Computed values

[rev-vdW-DF2] surface reaction CHCHCHC(ads) + O(ads) → CCHCHC(ads) + OH(ads) on Ru(0001) (remark: not checked against measurements): reaction energy for separately adsorbed reactants and products = 0.48 eV
[CCSD(T)//ωB97X-D3(BJ)] gas-phase dissociative electron attachment e⁻ + SeMe(NHMe) → SeMe⁻ + NHMe (remark: not checked against measurements): thermochemical threshold at 0 K = 0.52 eV
[HISS + transition-state theory with r²SCAN prefactors] an O vacancy in amorphous InGaZnO4 of low density (5.53 g/cm³), mean over samples (remark: a learned potential made the glass; not checked against measurements): log10 of the effective defect diffusivity in cm²/s at 100 °C, Fermi level at the conduction band minimum, including trapping at charge 0 = -29.5, log10 of the effective defect diffusivity in cm²/s at 200 °C, Fermi level at the conduction band minimum, including trapping at charge 0 = -23.2, log10 of the effective defect diffusivity in cm²/s at 300 °C, Fermi level at the conduction band minimum, including trapping at charge 0 = -19.2, log10 of the effective defect diffusivity in cm²/s at 400 °C, Fermi level at the conduction band minimum, including trapping at charge 0 = -16.3
[r²SCAN ΔSCF on r²SCAN+rVV10 geometries] Ir(111)-(2×2)-O (θ = 1/4, fcc sites), surface O atom (bonded to H, and to Si of the adsorbate; 2.0 Å above the adsorbate-free surface's top heavy atom) beside reacted SiH2I2 (split into HISi (on Ir and O), OH (with O from the slab, with no bond to the surface) and I (on Ir)), at a coverage of 0.98/nm² (remark: its lab check passed, but had no case like this; other products may be lower): O 1s binding energy (referenced to the Fermi level, calibrated to one measured line) = 531.49 eV
[r²SCAN + T-matrix and Boltzmann transport] zincblende GaP, O on the P site, charge state -1, free-carrier scattering neglected (remark: this method missed its lab check on dopants that give free carriers; the defect's scattering is probably a little low): lattice thermal conductivity (LTC) with 1 × 10^17 defects/cm^3 at T = 300 K = 103 W/m-K, phonon thermal conductivity at 300 K and a defect density of 1 × 10¹⁸ cm⁻³ = 99.4 W/m-K, lattice heat conductivity for 1 × 10¹⁹ defects per cubic centimeter at 300 K = 77.4 W/m-K, lattice thermal conductivity κL (300 K, 1e20 defects/cm³) = 39.9 W/m-K, lattice thermal conductivity (LTC) with 1 × 10^21 defects/cm^3 at T = 300 K = 15.8 W/m-K
[HSE06 (partly with r²SCAN force constants) + T-matrix and Boltzmann transport] alpha-Ga2O3, N on the O site, BTE-RTA, T = 300 K, q = -1, n_def = 1e20 cm⁻³, carrier-phonon scattering not included (remark: the same calculation in r2SCAN missed its lab check on dopants that give free carriers; the defect's scattering is probably a little low): frequency below which phonons contribute 50% of κL = 2.6 THz, phonon mean free path at 50% cumulative thermal conductivity = 60 nm
[RPBE//rev-vdW-DF2] N2H4* dissociation to 2 NH2* on Mo(110) pre-covered with 10.7 F atoms/nm², A = 1.12 nm² (remark: not checked against measurements; the layer has a lower arrangement that the search missed): reaction energy for separately adsorbed reactants and products = -1.78 eV
[DFT-HSE06] wurtzite GaN, Ga vacancy adjacent to Fe on the Ga site, charge -3, spin 5/2, about C1 symmetry, nucleus: Ga with 4 N at 1.93 to 1.96 Å, 3.18 Å from the atom with the most spin (remark: the isotropic part lacks core polarization): gallium-69 hyperfine parameter along the principal axis of weakest coupling = 4.51 MHz, ⁶⁹Ga A-tensor eigenvalue of intermediate magnitude = 5.28 MHz, largest-magnitude principal value of the ⁶⁹Ga hyperfine tensor = 7.44 MHz
[optB88-vdW//rev-vdW-DF2] surface reaction CH3C(ads) + O(ads) → CH2C(ads) + OH(ads) on Rh(111) (remark: the same calculation in rev-vdW-DF2 missed its lab check): E_act vs. separately adsorbed reactants = 1.50 eV
[DFT-r2SCAN] 1T-NiTe2 (space group P-3m1) (remark: without dispersion, so weakly bound layers or chains may lie too far apart): length of lattice vector a = 3.862 Å, lattice constant c = 5.425 Å [observed: a = 3.85 Å (hP3)]
[RPBE//r²SCAN+rVV10] pristine Cu(111), inhibitor layer of bis(dimethylamino)dimethylsilane (bound by SiMe2(NMe2)2 → SiC6H17N2* + ½ H2), supercell area of 1.48 nm² (remark: r2SCAN+rVV10 missed its lab check on layers' densities and losses; the full layer is unfavourable at 200 °C and 100 Pa; this layer may not form): number of molecules per unit area at saturation (until sites run out or further molecules gain over 0.5 eV less than the first) = 2.7 molecules per nm²
[optB88-vdW//r²SCAN+rVV10] amorphous Ta2O5 with 4.7 OH per nm², reaction O-H* + SiMe2(NMe2)2 → O-SiMe2(NMe2)* + HNMe2 (SiMe2(NMe2)2 = bis(dimethylamino)dimethylsilane), 1.27 nm² cell (remark: not checked against measurements; one patch of a glass that a learned potential made; the slab has a lower form): reaction energy from the separated reactants to the adsorbed products = -2.18 eV, overall reaction energy, separated reactants to separated products = -1.32 eV, overall reaction energy, separated reactants to separated products (annealed surface) = -1.72 eV, ΔE_des (gaseous product) = 0.86 eV
[r²SCAN ΔSCF on HSE06 geometries] SiO2 on the polar faces of 4H-SiC (model 3), mean line of the regular Si atoms inside the amorphous SiO2 in a stack (remark: one small model of the interface; the frozen core made Si's shifts 12% too large in test molecules; includes this model's interface dipole): ΔEB(Si 2p) referenced to the average line position inside the 4H-SiC layer = 2.94 eV
[transition-state theory on r²SCAN+rVV10] pristine W(110), MoOCl4 adsorbed on a full inhibitor layer of (dimethylamino)trimethylsilane (bound by SiMe3(NMe2) → SiC5H14N* + ½ H2; 2.0 per nm²), less one molecule per cell,, surface cell area 1.48 nm², p = 10 Pa (remark: not checked against measurements; with estimated vibrations): log10 of the equilibrium fractional coverage by the intact molecule at 400 °C, ignoring reactions = 0.0
[r²SCAN+rVV10] Y-doped polar orthorhombic ZrO2 (Pca2₁) with Y on 6.25% of cation sites and charge-compensating vacancies on 1.56% of O sites, zero stress, single Zr30Y2O63 SQS, lowest-energy unconstrained switching path found, 32 f.u. reversed (remark: not checked against measurements): switching barrier Eb = 27.5 meV per formula unit
[scalar-relativistic CCSD(T)] an isolated pair of neutral Al and Pb atoms, lowest electronic state found, relative to the separate atoms (remark: not checked against measurements): interaction energy ΔE_int at 0.6 Å = 895.7 eV, interaction energy ΔE_int at 0.7 Å = 542.6 eV, interaction energy ΔE_int at 0.8 Å = 341.7 eV, interaction energy ΔE_int at 0.9 Å = 215.3 eV
[HSE06-D3(BJ)//r²SCAN+rVV10] a-Si3N4 with an areal density of 4.3 per nm² for NH2 and 4.3 per nm² for NH, MoOF4 adsorbed on a full inhibitor layer of acetylacetone (enol) (bound by Hacac + NH2* → C5H7O2* + NH3; 3.4 per nm²), less one molecule per cell,, supercell area of 1.16 nm² (remark: not checked against measurements; one patch of a glass that a learned potential made; the slab has a lower form): molecular E_ads, negative for exothermic adsorption = -1.14 eV
[HSE06-D3//r²SCAN+rVV10] Si2Cl6/a-HfO2 with 6.7 surface OH groups per nm², coverage 0.84 per nm², reacted: split into Si2Cl5 (on O) and Cl (unbound), 1 Si-Cl bond opened (remark: not checked against measurements; one small patch, and a learned potential made the glass; other products may be lower): E_ads for reactive adsorption from the gas phase (negative if exothermic) = -2.59 eV
[PBEsol ΔSCF on r²SCAN+rVV10 geometries] Al2O3 (amorphous, 7.2 surface F per nm²), surface Al atom (bonded to 2 F and 2 O; 2.4 Å below the surface's top heavy atom) (remark: its lab check passed, but had no case like this; one small patch, and a learned potential made the glass; the surface is metastable, as it has a lower form; its calibration, in a metal, may not carry over): Al 2p3/2 CEBE (vs. vacuum, calibrated to one measured line) = 81.66 eV
[DFT-r2SCAN] amorphous InGaZnO_x (In/Ga/Zn molar ratio 2/1/1), O atom (bonded to 2 In and 1 Ga; 3.24 Å from the defect) at an O vacancy (charge 0; the missing O was bonded to 1 In, 1 Ga and 1 Zn; nearest metals Ga at 1.4 Å, In at 1.8 Å, Zn at 2.0 Å, In at 3.6 Å and In at 3.8 Å) (remark: such values missed their lab check; a learned potential made the glass): C_Q (e²qQ/h) of ¹⁷O = 4.91 MHz, asymmetry parameter η of the electric field gradient tensor = 0.43
[ωB97M-V/SMD//B3LYP-D4 with no outer waters] aqueous conversion of [Zr(C5H7O2)(OH)3(H2O)] (distorted octahedral, singlet, ligand bound by 2 carbonyl O) to [Zr(C5H7O2)(OH)3] (trigonal bipyramidal, singlet, ligand bound by 2 carbonyl O), balanced by liquid water; ligand, in any protonation state: acetylacetonate (remark: not checked against measurements): standard-state Gibbs free energy change (25 °C) = 20.5 kJ/mol
[HSE06-D3(BJ)//r²SCAN+rVV10] Si(100)-(2×1):Cl with one Cl per dimer atom, etch step (*Si)2(*SiCl)SnCl + HCl(g) → (*Si)2SnCl2 + *SiHCl (HCl breaking the Sn-Si dimer bond; Sn in place of the reacting Si atom), in-plane cell area of 1.18 nm² (remark: its k-points omit Γ, so the gap may be too wide): calculated Eg of the thin slab before reaction, surface states included = 1.92 eV, vacuum-aligned HOMO level of the starting slab = -6.58 eV, position of the slab's lowest empty level prior to reaction, with the vacuum level set to zero = -4.66 eV, calculated electronic gap of the thin slab model at the TS geometry, counting surface states = 1.82 eV, calculated E_gap (thin slab, incl. surface states, products adsorbed) = 1.88 eV
[PBE0-D3(BJ)//ωB97X-D3(BJ)] reactant-side complex in the gas-phase protolytic ligand exchange TiF4 + (CH3)3CNH2 → Ti((CH3)3CNH)F3 + HF, calculated as a singlet (remark: not checked against measurements): ΔH_298 with respect to the isolated reactants = -81.0 kJ/mol
[DFT-HSE06] HfZrO4 (space group Pc), Sb on the Hf site, polar orthorhombic phase, Hf and Zr in alternate (001) planes, charge -2, spin 1/2, about C1 symmetry, nucleus: Hf with 7 O at 2.01 to 2.22 Å, 3.44 Å from the atom with the most spin (remark: this charge is never the stable one; a lower, rearranged state exists): Voronoi spin population of the atom = 0.013 electrons, atomic d spin population ρd (PAW sphere) = 0.013 electrons
[transition-state theory on HSE06-D3(BJ)//r²SCAN+rVV10] a-SiO2 with a surface OH coverage of 4.1 per nm², reaction O-H* + SiH3Me → O-SiH2Me* + H2 (SiH3Me = methylsilane), surface cell area 1.45 nm², p = 10 Pa (remark: r2SCAN+rVV10 missed its lab check on sticking probabilities; one patch of a glass that a learned potential made; the slab has a lower form): log10 of the net rate per site in s⁻¹ at 150 °C, for this reaction in the absence of competing ones = -11.4, log10 of the net rate per site in s⁻¹ at 250 °C, for this reaction in the absence of competing ones = -9.2, log10 of the net rate per site in s⁻¹ at 350 °C, for this reaction in the absence of competing ones = -7.7, log10 of the net rate per site in s⁻¹ at 450 °C, for this reaction in the absence of competing ones = -6.6
[DFT-HSE06] amorphous oxide of In and Ga in the atomic ratio 2:1, O vacancy (charge +1; the missing O was bonded to 3 In; nearest metals In at 1.9 Å, In at 2.1 Å, In at 2.3 Å, In at 3.4 Å and In at 3.4 Å) (remark: not checked against measurements; a learned potential made the glass): energy of charge state q minus the mean energy of states q−1 and q+1 (q is never stable when positive) = 0.19 eV
[a collision-limit estimate on CCSD(T)//PBE0-D3(BJ)] gas-phase reaction SiCl3Br → SiCl2Br + Cl (remark: not checked against measurements): upper bound on log10(k∞/s⁻¹) at 200 °C = -31.5, upper bound on log10(k∞/s⁻¹) at 300 °C = -22.9, upper bound on log10(k∞/s⁻¹) at 400 °C = -16.9
[r²SCAN+rVV10] clean (001) surface of silicon with 2×1 periodicity, reaction Ge (second layer) + Si (top layer) → Ge (top layer) + Si (second layer) (direct exchange between the top two layers; the two bonded atoms swap places directly, with no adatom or vacancy to help), surface supercell of 2.36 nm² (remark: not checked against measurements; a bare dimer is flat rather than buckled in some state): E_act = 1.66 eV, reverse activation barrier Ea(rev) = 1.81 eV
[harmonic transition-state theory on rev-vdW-DF2] CH2N* → CH2* + N* on the Si-terminated C54-TiSi2(111) surface (remark: this method missed its lab check on barriers): log10(kf/s⁻¹) at 200 °C = 4.8, log10(kf/s⁻¹) at 300 °C = 6.3, log10(kf/s⁻¹) at 400 °C = 7.3, log10(k_rev/s⁻¹) at 300 °C, per site at unit coverages = -0.2
[r²SCAN+rVV10] polar orthorhombic (Pca21) Hf0.5Zr0.5O2 with Ge on 6.25% of the cation sites, (111) film at 0% biaxial strain, one quasi-random Hf15Zr15Ge2O64 cell, single domain, axis 1 the long one and 3 along the polarization as counted from fluorite (remark: not checked against measurements): piezoelectric tensor component e33 = -1.85 C/m², piezoelectric tensor component e31 = -2.48 C/m², piezoelectric tensor component e32 = -1.90 C/m², piezoelectric tensor component e15 = -0.46 C/m², piezoelectric tensor component e24 = 0.79 C/m²
[ωB97M-V/SMD//B3LYP-D4 with no outer waters] aqueous equilibrium [Pb(H2O)6]²⁺ + C2H4O7P2⁴⁻ ⇌ [Pb(C2H4O7P2)(H2O)]²⁻ + 5 H2O, ligand, in any protonation state: 1-hydroxyethane-1,1-diphosphonate (remark: this method missed its lab check; the method's mean absolute error on like measurements is 8.1 log units): log₁₀ K_bind (25 °C) = 33.2, standard reaction Gibbs energy at 25 °C = -189.7 kJ/mol
[optB88-vdW//r²SCAN+rVV10] amorphous-like RuO2 layer on Ru(0001) with 3.8 surface OH per nm² (modelling Ru's native oxide), reaction O-H* + SiMe2(NMe2)2 → O-SiMe2(NMe2)* + HNMe2 (SiMe2(NMe2)2 = bis(dimethylamino)dimethylsilane), supercell area of 1.57 nm² (remark: r2SCAN+rVV10 missed its lab check on barriers; a higher saddle may lie on the way; its electronic state is in doubt; one patch of a glass that a learned potential made): ΔE‡ relative to the separated reactants = -1.09 eV